First-principles data

PBEsol predicts that diffusion of the pair of substitutional B and a vacancy on Si sites along the (110) twin boundary in MnP-type NiSi (remark: not checked against measurements) has a point-defect segregation energy from bulk NiSi (negative if exothermic) of -1.07 eV.